HfMgO3/4H-SiC interface / r²SCAN with hybrid band edges (remark: a learned potential made the glass; this method failed a lab check: barrier for electrons) / electron barrier: 0.635 eV
film of Mo3B2(100) on Li2Te(110) / r²SCAN+rVV10 (remark: this method failed a lab check: work of separation) / work of separation: 1.41 J/m²
KBeAs in P63/mmc, no. 194 / HSE06 / calculated band gap: 1.7 eV
AlAs0.25Sb0.75/AlAs interface, strained to AlAs0.625Sb0.375 (001) / HSE06 + SOC / electron barrier from the first layer into the second: -0.258 eV / hole barrier from the first layer into the second: 0.737 eV / calculated first layer's gap: 1.21 eV / calculated second layer's gap: 1.69 eV
film of ZnO(11-20) on Bi2SiO5(100) / r²SCAN+rVV10 / shortest distance across: 1.95 Å / interface dipole: -0.583 eV
film of PbCl2(001) on Rb2PtS2(001) / r²SCAN+rVV10 / work of separation: 0.608 J/m² / shortest distance across: 2.73 Å / interface dipole: 2.48 eV
TaRu2Zn in Fm-3m, no. 225 / r²SCAN / density: 12.86 g/cm³ / energy above competing phases: 8 meV/atom / cohesive energy: 5.90 eV/atom / states at Fermi level: 0.83 per eV per atom
Ca3CdHf4O12 in R3, no. 146 / r²SCAN / bulk modulus: 145 GPa
GaAs0.3125Sb0.6875/In0.25Al0.75As interface, strained to InP (001) / HSE06 + SOC / electron barrier from the first layer into the second: 0.182 eV / hole barrier from the first layer into the second: 0.919 eV / calculated first layer's gap: 0.652 eV / calculated second layer's gap: 1.75 eV
V5B6 in Amm2, no. 38 / r²SCAN / work of adhesion to MgO(001) by r2SCAN: 2.49 J/m² / wetting ratio with MgO(001) by r2SCAN: 0.32
film of Zr2Si(001) on CaO(100) / r²SCAN+rVV10 (remark: this method failed a lab check: work of separation) / work of separation: 1.22 J/m²
film of Os(10-11) on NiSi(001), fit 3 / r²SCAN+rVV10 / work of separation: 5.02 J/m² / shortest distance across: 2.36 Å / contact potential: 0.805 eV
Ir(001) on HfO2(001) (tetragonal zirconia structure) / r²SCAN+rVV10 with HSE06 band edges / electron barrier: 2.55 eV
cubic ZnS(100) with a ScGe2(010) overlayer / r²SCAN+rVV10 with HSE06 band edges (remark: this method failed a lab check: a barrier's change between two metals on one substrate) / electron barrier: 0.947 eV / hole barrier: 2.46 eV
BaZnF4(110) with a TiN(100) overlayer, fit 2 / r²SCAN+rVV10 with HSE06 band edges (remark: this method failed a lab check: a barrier's change between two metals on one substrate) / electron barrier: 1.37 eV / hole barrier: 5.80 eV
TiN(001) on SiO2(0001) (quartz structure) / r²SCAN+rVV10 / spacing: 2.95 Å
monolayer BiOBr on TaS2 / r²SCAN+rVV10 with HSE06 band edges (remark: this method failed a lab check: a barrier's change between two contacts, against spectra) / electron barrier: 1.23 eV / hole barrier: 1.88 eV
CdIn3GeN5 in C2221, no. 20 / DD-r²SCANH with spin-orbit coupling / excess of the least direct gap over the band gap by DD-r2SCANH: 0.00 eV
film of BaCO3(101) on AgTcO4(001) / r²SCAN+rVV10 / work of separation: 0.591 J/m² / shortest distance across: 2.23 Å / interface dipole: -1.54 eV
ordered Ta0.5Nb0.5N in P-6m2, no. 187 / r²SCAN / shear modulus: 244 GPa / Young's modulus: 592 GPa
Hf(0001) coating on tetragonal zirconia-structured HfO2(001) / r²SCAN+rVV10 with HSE06 band edges / electron barrier: 1.53 eV; vs experiment: Hf on HfO2: Schottky barrier for electrons 2.15 eV (passive film grown on the metal, in electrolyte, internal photoemission)
P-3m1 TiSe2(0001) on R-3c Al2O3(0001) / r²SCAN+rVV10 / shortest distance across: 2.73 Å / interface dipole: -0.255 eV
In0.3125Al0.6875As/GaP0.3125Sb0.6875 interface, strained to InP (110) / HSE06 + SOC / electron barrier from the first layer into the second: 0.00414 eV / hole barrier from the first layer into the second: -0.804 eV / calculated first layer's gap: 1.63 eV
WSe2(0001) with a CoGa(110) overlayer / r²SCAN+rVV10 with HSE06 band edges (remark: this method failed a lab check: a barrier's change between two metals on one substrate) / electron barrier: 0.597 eV / hole barrier: 0.818 eV
film of Rh2P(100) on NaCl(100) / r²SCAN+rVV10 (remark: this method failed a lab check: work of separation) / work of separation: 0.781 J/m²
pyrochlore Y2Ge2O7 in Fd-3m, no. 227 / r²SCAN / density: 5.93 g/cm³ / energy above competing phases: -48 meV/atom / cohesive energy: 6.12 eV/atom
D011 NiAl3 / PBEsol / density: 4.04 g/cm³ / energy above competing phases: -19 meV/atom / states at Fermi level: 0.28 per eV per atom; vs experiment: density 3.95 g/cm³ (ε)
film of Pt3Ge(101) on Li2O(111) / r²SCAN+rVV10 (remark: this method failed a lab check: work of separation) / work of separation: 1.03 J/m²
film of tetragonal ZrO2(101) on NbBO4(100) / r²SCAN+rVV10 / work of separation: 1.59 J/m² / shortest distance across: 1.87 Å / interface dipole: -1.02 eV
BeZnGa4SnGeP8 in P-42m, no. 111 / r²SCAN / electronic permittivity by r2SCAN: 9.80
film of TiAl3(001) on Cr5B3(001) / r²SCAN+rVV10 / work of separation: 5.43 J/m² / shortest distance across: 2.37 Å / contact potential: -1.11 eV
In0.8125Ga0.1875As/In0.4375Al0.5625As on InP(001) / HSE06 + SOC / electron barrier from the first layer into the second: 0.724 eV / hole barrier from the first layer into the second: 0.382 eV / calculated first layer's gap: 0.421 eV / calculated second layer's gap: 1.53 eV